Vanadium on the silicon site in Bi4Si3O12 (bismuth orthosilicate) (I-43d) (1 out of 6) was studied in HSE06, where its computed gap between filled and empty levels equals 3.030 eV, its net spin moment of the cell equals 1 μB and its largest spin moment on one atom equals 0.773 μB.